First-principles data

* amorphous InGaZnO4 of low density (5.53 g/cm³), O atom (bonded to 2 In and 2 Zn at 2.00 to 2.21 Å), defect-free, quenched sample 6: r2SCAN with semicore states (remark: such values missed their lab check; a learned potential made the glass) electric quadrupole coupling constant C_Q of the O-17 nucleus 2.28 MHz
* amorphous In-Ga-Zn oxide (In:Ga:Zn = 4:2:3), O atom (bonded to 1 Ga and 2 Zn; 2.65 Å from the defect) at interstitial H (charge -1; as H on metal; nearest metals Zn at 1.7 Å, In at 2.0 Å, Zn at 2.4 Å, Ga at 3.2 Å and In at 3.2 Å): HSE06 on r2SCAN geometries (remark: such values missed their lab check; a learned potential made the glass; usually not the lowest form at this charge; the sign means little, as η is near 1) electric quadrupole coupling constant C_Q of the O-17 nucleus 5.03 MHz
* amorphous In-Ga oxide (In:Ga = 1:1), O atom (bonded to 4 In; to 3 In without the defect; 2.75 Å from the defect) at interstitial H (charge +1; as a hydroxyl; nearest metals In at 2.7 Å, Ga at 2.7 Å, In at 2.7 Å, Ga at 2.8 Å and In at 2.9 Å): r2SCAN meta-GGA (remark: such values missed their lab check; a learned potential made the glass; includes a lasting rearrangement of the glass) electric quadrupole coupling constant C_Q of the O-17 nucleus 0.88 MHz, electric-field-gradient (EFG) asymmetry η 0.19
* amorphous 10:1:1 indium-gallium-zinc oxide, O atom (bonded to 3 In and 1 Zn at 1.95 to 2.26 Å), quenched sample no. 2, free of defects: r2SCAN meta-GGA (remark: such values missed their lab check; a learned potential made the glass) electric quadrupole coupling constant C_Q of the O-17 nucleus -1.67 MHz, electric-field-gradient (EFG) asymmetry η 0.66
* non-crystalline Ga₂O₃, O atom (bonded to 3 Ga at 1.80 to 2.03 Å), quenched sample no. 1, free of defects: r2SCAN meta-GGA (remark: such values missed their lab check; a learned potential made the glass; the sign means little, as η is near 1) electric quadrupole coupling constant C_Q of the O-17 nucleus 3.08 MHz, electric-field-gradient (EFG) asymmetry η 1
* amorphous In-Ga-Zn oxide (In:Ga:Zn = 2:2:1), O atom (bonded to 3 Ga; 3.12 Å from the defect) at interstitial H (charge -1; as a hydroxyl; nearest metals Ga at 2.4 Å, Zn at 2.6 Å, Zn at 2.6 Å, In at 2.8 Å and Ga at 2.9 Å): HSE06 on r2SCAN geometries (remark: such values missed their lab check; a learned potential made the glass; it may ionize in a larger cell; metals trap two of the electrons, and in HSE06 such forms are almost never as stable as charge +1) electric quadrupole coupling constant C_Q of the O-17 nucleus 4.78 MHz
* amorphous 1:1:2 indium-gallium-zinc oxide, O atom (bonded to 1 In, 1 Ga and 1 Zn at 1.81 to 2.06 Å), quenched sample no. 1, free of defects: HSE06 on r2SCAN geometries (remark: such values missed their lab check; a learned potential made the glass; the sign means little, as η is near 1) electric quadrupole coupling constant C_Q of the O-17 nucleus -5.04 MHz
* amorphous 2:1:2 indium-gallium-zinc oxide, O atom (bonded to 1 Ga and 3 Zn; 3.50 Å from the defect) at interstitial H (charge -1; as H on metal; nearest metals Zn at 1.6 Å, Zn at 1.7 Å, Ga at 2.8 Å, Zn at 3.3 Å and Ga at 3.3 Å): LAK on r2SCAN geometries (remark: such values missed their lab check; a learned potential made the glass; usually not the lowest form at this charge) electric quadrupole coupling constant C_Q of the O-17 nucleus 3.83 MHz
* non-crystalline In₂O₃, O atom (bonded to 4 In; 3.49 Å from the defect) at an O vacancy (charge +2; the missing O was bonded to 3 In; nearest metals In at 2.2 Å, In at 2.4 Å, In at 2.6 Å, In at 3.2 Å and In at 3.6 Å): LAK on r2SCAN geometries (remark: such values missed their lab check; a learned potential made the glass) electric quadrupole coupling constant C_Q of the O-17 nucleus 2.04 MHz
* amorphous In-Ga-Zn oxide (In:Ga:Zn = 1:2:1), O atom (bonded to 1 In, 2 Ga and 1 Zn at 1.85 to 2.24 Å) (the lower in coupling of 2 such), defect-free, quenched sample 1: r2SCAN meta-GGA (remark: such values missed their lab check; a learned potential made the glass) electric quadrupole coupling constant C_Q of the O-17 nucleus -2.25 MHz, electric-field-gradient (EFG) asymmetry η 0.67
* amorphous InZnO_x (In/Zn = 1/5), O atom (bonded to 1 In and 3 Zn; 2.73 Å from the defect) at an O vacancy holding two H (charge 0; as two H on metals; the missing O was bonded to 1 In and 3 Zn; nearest metals Zn at 2.0 Å, Zn at 2.1 Å, In at 2.4 Å, Zn at 2.6 Å and Zn at 2.6 Å): LAK on r2SCAN geometries (remark: such values missed their lab check; a learned potential made the glass) electric quadrupole coupling constant C_Q of the O-17 nucleus 2.09 MHz
* amorphous In-Ga-Zn oxide (In:Ga:Zn = 3:2:1), O atom (bonded to 2 In and 1 Ga at 1.85 to 2.17 Å), defect-free, quenched sample 2: r2SCAN with semicore states (remark: such values missed their lab check; a learned potential made the glass) electric quadrupole coupling constant C_Q of the O-17 nucleus 5.12 MHz
* amorphous In-Ga-Zn oxide (In:Ga:Zn = 5:1:3), O atom (neighbours Zn at 1.92 Å (which has 4 O), Ga at 1.94 Å (5 O), In at 2.19 Å (5 O), In at 2.35 Å (6 O); 3.21 Å from the defect) at an O vacancy (charge +2; the missing O was bonded to 1 Ga and 2 Zn; nearest metals Zn at 2.4 Å, Ga at 2.5 Å, Zn at 2.7 Å, Zn at 3.0 Å and Zn at 3.4 Å): r2SCAN meta-GGA (remark: such values missed their lab check; a learned potential made the glass; includes a lasting rearrangement of the glass) electric quadrupole coupling constant C_Q of the O-17 nucleus -1.98 MHz, electric-field-gradient (EFG) asymmetry η 0.26
* amorphous InZnO_x (In/Zn = 1/3), O atom (bonded to 1 In and 3 Zn; 3.00 Å from the defect) at an O vacancy holding one H (charge +1; as H on metal; the missing O was bonded to 1 In and 3 Zn; nearest metals Zn at 2.0 Å, Zn at 2.0 Å, In at 2.4 Å, Zn at 2.4 Å and Zn at 3.2 Å): r2SCAN meta-GGA (remark: such values missed their lab check; a learned potential made the glass) electric quadrupole coupling constant C_Q of the O-17 nucleus -1.15 MHz, electric-field-gradient (EFG) asymmetry η 0.72
* amorphous 3:1:2 indium-gallium-zinc oxide, O atom (bonded to 3 In and 1 Zn; 2.76 Å from the defect) at interstitial H (charge -1; as H on metal; nearest metals In at 1.7 Å, Ga at 1.9 Å, Zn at 2.9 Å, Ga at 3.0 Å and Ga at 3.2 Å): LAK on r2SCAN geometries (remark: such values missed their lab check; a learned potential made the glass; usually not the lowest form at this charge) electric quadrupole coupling constant C_Q of the O-17 nucleus 3.84 MHz
* amorphous 2:1:1 indium-gallium-zinc oxide, O atom (bonded to 1 In, 1 Ga and 1 Zn; 3.29 Å from the defect) at interstitial H (charge -1; as H on metal; nearest metals In at 1.7 Å, Zn at 2.3 Å, Ga at 3.0 Å, In at 3.4 Å and In at 3.4 Å): LAK on r2SCAN geometries (remark: such values missed their lab check; a learned potential made the glass; usually not the lowest form at this charge) electric quadrupole coupling constant C_Q of the O-17 nucleus 4.77 MHz